{"formula": "zinc-blende GaP", "case": "Ga_P defect, spin magnetic moments of 3 and 2 μB in charge states +1 and 0, respectively", "xc": "DD-r2SCAN", "remark": "the spin is unsure; from an extrapolated curve; such barriers missed their lab check, and real ones can be far lower", "classical capture barrier from the configuration-coordinate curves (electron capture at charge +1) [eV]": 1.58}
{"formula": "rutile TiO2", "sg": "P42/mnm", "case": "Os on Ti's site, net spin 0 μB at charge +4 and 1 μB at charge +3", "xc": "DFT-r2SCAN", "remark": "an unsure charge correction; depends on the cell's size; the host also self-traps holes; such barriers missed their lab check, and real ones can be far lower", "classical capture barrier from the configuration-coordinate curves (hole capture at charge +3) [eV]": 0.04, "Marcus capture barrier (hole capture at charge +3) [eV]": 0.04}
{"formula": "tetragonal SrTiO₃", "sg": "#140", "case": "Cd_Ti defect, spin magnetic moments of 1 and 0 μB in charge states -1 and -2, respectively", "xc": "HISS", "remark": "one charge is never the lowest (negative U); depends on the cell's size; may include a distortion of the host itself; such barriers missed their lab check, and real ones can be far lower", "classical capture barrier from the configuration-coordinate curves (electron capture at charge -1) [eV]": 0.35}
{"formula": "β-Ga₂O₃", "sg": "#12", "case": "Ti_Ga defect, Ga sublattice position coordinated by 6 O atoms, mean separation 2.00 Å, total spin magnetization 0 μB (charge state +1), 1 μB (charge state 0)", "xc": "DD-r2SCAN", "remark": "such barriers missed their lab check, and real ones can be far lower", "classical capture barrier from the configuration-coordinate curves (electron capture at charge +1) [eV]": 0.03, "Marcus capture barrier (electron capture at charge +1) [eV]": 0.04}
{"formula": "cubic GaAs", "case": "Si_As–V_As complex, spin magnetic moments of 1 and 0 μB in charge states +1 and 0, respectively", "xc": "DFT-r2SCAN", "remark": "one charge is never the lowest (negative U); one vibration describes it poorly; one charge would lose its carrier to a band; such barriers missed their lab check, and real ones can be far lower", "classical capture barrier from the configuration-coordinate curves (electron capture at charge +1) [eV]": 0.47, "classical capture barrier from the configuration-coordinate curves (hole capture at charge 0) [eV]": 0.23}
{"formula": "B1 MgO", "case": "N_O defect, spin magnetic moments of 1 and 2 μB in charge states +2 and +1, respectively", "xc": "DD-r2SCAN", "remark": "one charge is never the lowest (negative U); one vibration describes it poorly; the carrier moves to other atoms on the way, and a lower barrier may exist; such barriers missed their lab check, and real ones can be far lower", "classical capture barrier from the configuration-coordinate curves (electron capture at charge +2) [eV]": 0.76}
{"formula": "HfZrO₄", "sg": "#7", "case": "La_Hf defect, spin magnetic moments of 3 and 2 μB in charge states +2 and +1, respectively", "xc": "DD-r2SCAN", "remark": "the same atoms are lower as another defect; the spin is unsure; the host also self-traps holes; from an extrapolated curve; such barriers missed their lab check, and real ones can be far lower", "classical capture barrier from the configuration-coordinate curves (hole capture at charge +1) [eV]": 0.03, "Marcus capture barrier (hole capture at charge +1) [eV]": 0.03}
{"formula": "zinc-blende CdTe", "case": "Mo_Cd defect, spin magnetic moments of 3 and 4 μB in charge states +1 and 0, respectively", "xc": "DFT-r2SCAN", "remark": "from an extrapolated curve; such barriers missed their lab check, and real ones can be far lower", "classical capture barrier from the configuration-coordinate curves (electron capture at charge +1) [eV]": 0.01, "classical capture barrier from the configuration-coordinate curves (hole capture at charge 0) [eV]": 0.26}
{"formula": "wurtzite GaN", "sg": "#186", "case": "Ca_Ga–V_Ga complex, spin magnetic moments of 2 and 1 μB in charge states +2 and +1, respectively", "xc": "HISS", "remark": "the same atoms are lower as another defect; from an extrapolated curve; such barriers missed their lab check, and real ones can be far lower", "classical capture barrier from the configuration-coordinate curves (electron capture at charge +2) [eV]": 1.81}
{"formula": "zinc-blende GaSb", "case": "V_Ga defect, spin magnetic moments of 2 and 1 μB in charge states -1 and -2, respectively", "xc": "HISS", "remark": "the spin is unsure; from an extrapolated curve; such barriers missed their lab check, and real ones can be far lower", "classical capture barrier from the configuration-coordinate curves (electron capture at charge -1) [eV]": 0.46, "classical capture barrier from the configuration-coordinate curves (hole capture at charge -2) [eV]": 0.33}
{"formula": "cubic Y2O3", "sg": "Ia-3", "case": "Ge on Y's site, on the Y site with 6 O neighbours at a mean 2.28 Å, net spin 1 μB at charge -2 and 0 μB at charge -3", "xc": "DFT-HSE06", "remark": "such barriers missed their lab check, and real ones can be far lower", "classical capture barrier from the configuration-coordinate curves (electron capture at charge -2) [eV]": 0.08, "Marcus capture barrier (electron capture at charge -2) [eV]": 0.08}
{"formula": "alpha-quartz SiO₂", "case": "As_Si–C_O complex, net spin moment: 0 μB for charge -1, 1 μB for charge -2, metastable defect configuration for charge -1", "xc": "DD-r2SCAN", "remark": "it has rearranged away from the named sites; one charge is never the lowest (negative U); the pair isn't bound at some charges; such barriers missed their lab check, and real ones can be far lower", "classical capture barrier from the configuration-coordinate curves (electron capture at charge -1) [eV]": 0.24}
{"formula": "zinc-blende SiGe", "case": "Sb_Si–V_Si complex, ordered alloy, total magnetic moment 0 μB for q = +1 and 1 μB for q = 0", "xc": "DFT-r2SCAN", "remark": "the same atoms are lower as another defect; the spin is unsure; from an extrapolated curve; such barriers missed their lab check, and real ones can be far lower", "classical capture barrier from the configuration-coordinate curves (hole capture at charge 0) [eV]": 0.01}
{"formula": "4H-SiC", "sg": "P63mc", "case": "O on C's site next to Sc on Si's site, on the hexagonal site of C and the quasi-cubic site of Si, net spin 0 μB at charge +1 and 1 μB at charge 0", "xc": "HISS", "remark": "the carrier changes its orbital on the way; such barriers missed their lab check, and real ones can be far lower", "classical capture barrier from the configuration-coordinate curves (hole capture at charge 0) [eV]": 1.43}
{"formula": "monoclinic ZrO₂", "sg": "#14", "case": "N_O defect, 3-fold Zr-coordinated O site, mean distance 2.09 Å, total magnetic moment 1 μB for q = +4 and 0 μB for q = +3, metastable configuration for q = +3", "xc": "DD-r2SCAN", "remark": "it has rearranged away from the named sites; one charge is never the lowest (negative U); the host also self-traps holes; such barriers missed their lab check, and real ones can be far lower", "classical capture barrier from the configuration-coordinate curves (hole capture at charge +3) [eV]": 0.03, "Marcus capture barrier (hole capture at charge +3) [eV]": 0.02}
{"formula": "wurtzite ZnO", "sg": "P63mc", "case": "P on O's site, net spin 0 μB at charge +5 and 1 μB at charge +4, in a metastable form at charge +5", "xc": "HISS", "remark": "it has rearranged away from the named sites; the same atoms are lower as another defect; one charge is never the lowest (negative U); an unsure charge correction; from an extrapolated curve; such barriers missed their lab check, and real ones can be far lower", "classical capture barrier from the configuration-coordinate curves (electron capture at charge +5) [eV]": 0.00, "Marcus capture barrier (electron capture at charge +5) [eV]": 0.00, "Marcus capture barrier (hole capture at charge +4) [eV]": 0.10}
{"formula": "InGaZnO4", "sg": "P2/m", "case": "Li on Zn's site next to Sn on In's site, with its cations ordered, on the In site with 6 O neighbours at a mean 2.19 Å, net spin 2 μB at charge +2 and 1 μB at charge +1", "xc": "DD-r2SCAN", "remark": "the pair isn't bound at some charges; from an extrapolated curve; such barriers missed their lab check, and real ones can be far lower", "classical capture barrier from the configuration-coordinate curves (electron capture at charge +2) [eV]": 0.83, "Marcus capture barrier (electron capture at charge +2) [eV]": 1.12, "classical capture barrier from the configuration-coordinate curves (hole capture at charge +1) [eV]": 0.07, "Marcus capture barrier (hole capture at charge +1) [eV]": 0.08}
{"formula": "baddeleyite-type HfO₂", "case": "Hᵢ–Oᵢ complex, net spin moment: 1 μB for charge -2, 0 μB for charge -3, metastable defect configuration for charge -2", "xc": "DFT-HSE06", "remark": "one charge is never the lowest (negative U); the pair isn't bound at some charges; such barriers missed their lab check, and real ones can be far lower", "classical capture barrier from the configuration-coordinate curves (electron capture at charge -2) [eV]": 0.08, "Marcus capture barrier (electron capture at charge -2) [eV]": 0.17}
{"formula": "β-Si₃N₄", "case": "Hf_Si–Mg_Si complex, spin magnetic moments of 0 and 1 μB in charge states 0 and -1, respectively", "xc": "DFT-HSE06", "remark": "one vibration describes it poorly; such barriers missed their lab check, and real ones can be far lower", "classical capture barrier from the configuration-coordinate curves (hole capture at charge -1) [eV]": 0.34}
{"formula": "rhombohedral LaAlO₃", "case": "Cr_Al defect, spin magnetic moments of 2 and 3 μB in charge states +1 and 0, respectively", "xc": "DFT-r2SCAN", "remark": "the carrier changes its orbital on the way; from an extrapolated curve; such barriers missed their lab check, and real ones can be far lower", "classical capture barrier from the configuration-coordinate curves (hole capture at charge 0) [eV]": 0.01}
{"formula": "diamond-cubic Ge", "sg": "#227", "case": "Ga_Ge–In_Ge complex, spin magnetic moments of 0 and 1 μB in charge states 0 and -1, respectively", "xc": "HISS", "remark": "the pair isn't bound at some charges; from an extrapolated curve; such barriers missed their lab check, and real ones can be far lower", "classical capture barrier from the configuration-coordinate curves (electron capture at charge 0) [eV]": 0.27, "classical capture barrier from the configuration-coordinate curves (hole capture at charge -1) [eV]": 0.03}
{"formula": "zircon (ZrSiO₄)", "case": "V_Si defect, net spin moment: 0 μB for charge -2, 1 μB for charge -3, metastable defect configuration for charge -2", "xc": "DFT-HSE06", "remark": "one charge is never the lowest (negative U); a lower electronic state was found; the carrier changes its orbital on the way; one vibration describes it poorly; from an extrapolated curve; such barriers missed their lab check, and real ones can be far lower", "classical capture barrier from the configuration-coordinate curves (electron capture at charge -2) [eV]": 0.06}
{"formula": "orthorhombic Si₂N₂O", "sg": "#36", "case": "P_Si defect, spin magnetic moments of 1 and 0 μB in charge states 0 and -1, respectively", "xc": "HISS", "remark": "one charge is never the lowest (negative U); it has rearranged away from the named sites; one vibration describes it poorly; such barriers missed their lab check, and real ones can be far lower", "classical capture barrier from the configuration-coordinate curves (electron capture at charge 0) [eV]": 0.03, "Marcus capture barrier (electron capture at charge 0) [eV]": 0.00, "Marcus capture barrier (hole capture at charge -1) [eV]": 0.28}
{"formula": "α-Al₂O₃", "case": "Ge_Al defect, spin magnetic moments of 1 and 0 μB in charge states -2 and -3, respectively", "xc": "DD-r2SCAN", "remark": "one charge is never the lowest (negative U); one vibration describes it poorly; such barriers missed their lab check, and real ones can be far lower", "classical capture barrier from the configuration-coordinate curves (electron capture at charge -2) [eV]": 0.07, "Marcus capture barrier (electron capture at charge -2) [eV]": 0.04}